First-principles data

Formula & Space group & System & Theory & Remark & Result \\
\hline
CuInSi$_2$O$_6$ & R3 & boron at the silicon position (B$_{\mathrm{Si}}$) (site 1 of 2), substitution level 1/8 & rMS-RPBEl & - & total magnetic moment per cell 1 Bohr magnetons; maximum spin magnetic moment on a single atom 0.335 Bohr magnetons \\
Ga$_4$N$_3$P & I-42m & neutral nitrogen vacancy defect (Vac$_{\mathrm{N}}$) (site 1 of 2), supercell of 32 atoms & TM & doubtful: the cell isn't fully relaxed & calculated largest spacing between adjacent energy levels near the Fermi level 1.111 eV; calculated energy separation between the highest filled and lowest empty states 0.000 eV \\
Gd4Nb4PO15 & P1 & - & DFT-r2SCAN & - & maximum spin magnetic moment on a single atom 6.784 Bohr magnetons \\
Sr$_4$Sb$_2$O & I4mm & - & MACE-MPA-0 (machine-learned potential) & doubtful & formation energy per atom -1.6 eV per atom \\
CaLa$_2$Pd & Pnma & - & DFT-r2SCAN & - & V/N 32 Å3/atom \\
Zr$_5$Ag & P4/mmm & neutral zirconium vacancy defect (Vac$_{\mathrm{Zr}}$) (site 1 of 3), supercell of 24 atoms & r2SCAN+rVV10 & - & N(E) within ~0.4 eV of E$_F$ 1.029 states/eV per atom \\
Y$_6$N$_5$F & - & film, in (010) orientation,, film thickness ~10 Å, {110}-oriented with respect to the parent cubic axes, In in place of the outermost Y & DFT (LDA) & - & N(E) within ~0.2 eV of E$_F$ 0.171 states/eV per atom \\
6R-tantalum diselenide & - & - & r2SCAN+D3(BJ) & - & N(E) within ~0.4 eV of E$_F$ 0.532 states/eV per atom \\
TaNbCN & P3m1 & (11-20) facet, 8.9 Å thick layer & rev-vdW-DF2 & - & calculated band-gap energy 0.0 eV \\
Ba3BiAsS8 & P3m1 & - & DFT-r2SCAN & - & formation energy per atom -1.2 eV per atom \\
In$_3$Ga$_2$PAs$_4$ & Cm & (010) facet, 6.2 Å thick layer & DFT (LDA) & doubtful: it includes the strain energy of another functional's geometry & E$_{surf}$ 0.8 J/m2 \\
SnGeSi$_4$ & P3m1 & indium at the germanium position (In$_{\mathrm{Ge}}$) (next to 1 Ge and 3 Si), substitution level 1/6 & DFT-PBEsol & - & energy of substitution 0.5 eV \\
CrFeNi$_6$ & P4/mmm & gold at the nickel position (Au$_{\mathrm{Ni}}$) (next to 2 Cr, 2 Fe and 8 Ni), substitution level 1/24 & GAM & - & N(E) within ~0.4 eV of E$_F$ 1.117 states/eV per atom; spin polarisation of the electronic states near the Fermi level 1.79 %; total magnetic moment per cell 35.02 Bohr magnetons; maximum spin magnetic moment on a single atom 3.112 Bohr magnetons \\
AlB2-type tantalum diboride & P6/mmm & antimony at the tantalum position (Sb$_{\mathrm{Ta}}$), with 6.25% antimony & DFT-PBEsol & - & N(E) within ~0.4 eV of E$_F$ 0.320 states/eV per atom \\
HfZrTaTe$_2$Se$_4$ & Cm & - & HSE06+D3(BJ) & - & V/N 24 Å3/atom \\
Sc$_{12}$TiAl$_3$ & P4/mmm & neutral aluminum self-interstitial (Al$_{\mathrm{i}}$), supercell size: 32 atoms, reference: pure elements & PET-OMat-S (machine-learned potential) & - & energy of formation 1.3 eV \\
Ba$_2$Cd$_2$As$_3$ & C2/m & aluminum at the cadmium position (Al$_{\mathrm{Cd}}$) (site 2 of 2), substitution level 1/12 & PET-OMat-S (machine-learned potential) & - & energy of substitution -0.1 eV \\
In3B2As4Sb & P1 & S substituting for As (site 2 of 4), 1 in 16 & DFT-HSE06 & doubtful: it includes the strain energy of another functional's geometry & energy of substitution 0.0 eV \\
Zr$_3$NiIrPdAl$_3$ & P-6 & - & vdW-DF & - & N(E) within ~0.4 eV of E$_F$ 0.482 states/eV per atom \\
AuIn$_2$ & Fm-3m & ruthenium at the indium position (Ru$_{\mathrm{In}}$), with 12.5% ruthenium & optB88-vdW & doubtful & total magnetic moment per cell 1.47 Bohr magnetons \\
β-Al2TiO5 & Cmcm & Ca substituting for Ti, 1 in 6 & DFT-r2SCAN & - & energy of substitution 5.8 eV \\
CoNiAuAgSn$_4$ & Cm & - & DFT-HSE06 & - & formation energy per atom 0.0 eV per atom \\
CoPd$_2$Cu$_3$Sn$_2$ & Pmmm & - & DFT-HSE06 & - & N(E) within ~0.4 eV of E$_F$ 0.348 states/eV per atom \\
CsK$_4$CuO$_2$Se & P4/mmm & - & DD-r2SCANH & - & calculated largest spacing between adjacent energy levels near the Fermi level 4.003 eV; calculated energy separation between the highest filled and lowest empty states 4.003 eV \\
MnCo5Ni2 & P4/mmm & neutral Co vacancy (next to 8 Co and 4 Ni), 32-atom cell & DFT-r2SCAN & - & average outward relaxation of the first-neighbor shell around the defect -0.040 angstrom; greatest distance moved by any host atom 0.059 angstrom \\
CeNbO4 & C2/c & (010) surface, 5.6 Å film & DFT-r2SCAN & - & maximum spin magnetic moment on a single atom 0.949 Bohr magnetons \\
Mg$_2$Ga & R32 & - & HSE12 & - & calculated band-gap energy 0.0 eV \\
Pb4S2SeTe & C2/m & (100) surface, 14.0 Å film & HSE06@PBE & - & calculated lowest direct bandgap 1.800 eV \\
Ba$_3$SiO & Imma & hydrogen at the oxygen position (H$_{\mathrm{O}}$), substitution level 1/6 & DFT-r2SCAN & - & energy of substitution 5.3 eV \\
lithium oxide & Fm-3m & selenium at the lithium position (Se$_{\mathrm{Li}}$), substitution level 1/16 & DFT (LDA) & doubtful: the moment doesn't fit the electron count, so bands are partly filled on this k-mesh & total magnetic moment per cell 0.875 Bohr magnetons; maximum spin magnetic moment on a single atom 0.216 Bohr magnetons \\
TiMoS$_2$Te$_2$ & P-6m2 & scandium at the molybdenum position (Sc$_{\mathrm{Mo}}$), substitution level 1/4 & rev-vdW-DF2 & - & N(E) within ~0.4 eV of E$_F$ 0.740 states/eV per atom \\
Pt$_2$B & P6$_3$/mmc & vanadium at the platinum position, substitution level 1/16 & DFT-PBEsol & - & unit cell dimension a 2.910 angstrom; cell parameter along the c axis 10.27 angstrom; average distance from the impurity site to the 3 nearest atoms 2.378 angstrom; volume change per atom -0.034 % \\